Simulation summary

SrHg2F8 [I422]; r2SCAN meta-GGA; average net Bader charge per Sr atom: 1.75 e; average net Bader charge per Hg atom: 1.62 e; average net Bader charge per F atom: -0.62 e
PbCeBr6 [R-3]; r2SCAN+rVV10; average net Bader charge per Pb atom: 1.24 e; average net Bader charge per Ce atom: 2.05 e; average net Bader charge per Br atom: -0.55 e
TaCo4Zn3 [I4/mmm]; r2SCAN meta-GGA; average net Bader charge per Ta atom: 1.10 e; average net Bader charge per Co atom: -0.35 e; average net Bader charge per Zn atom: 0.10 e
Ta5VMo4 [P4/mmm]; r2SCAN meta-GGA; average net Bader charge per Ta atom: 0.42 e; average net Bader charge per V atom: 0.27 e; average net Bader charge per Mo atom: -0.60 e
Cs2In4O7 [P-31m]; r2SCAN meta-GGA; average net Bader charge per Cs atom: 0.82 e; average net Bader charge per In atom: 1.88 e; average net Bader charge per O atom: -1.31 e
Lu2BiGaS6 [P21/m]; r2SCAN+rVV10; average net Bader charge per Lu atom: 1.99 e; average net Bader charge per Bi atom: 1.37 e; average net Bader charge per Ga atom: 1.32 e; average net Bader charge per S atom: -1.11 e
HfRuRhZn [Pmmm]; r2SCAN meta-GGA; average net Bader charge per Hf atom: 1.65 e; average net Bader charge per Ru atom: -0.89 e; average net Bader charge per Rh atom: -0.99 e; average net Bader charge per Zn atom: 0.22 e
MoRhPd2 [P4mm]; r2SCAN meta-GGA; average net Bader charge per Mo atom: 0.79 e; average net Bader charge per Rh atom: -0.33 e; average net Bader charge per Pd atom: -0.23 e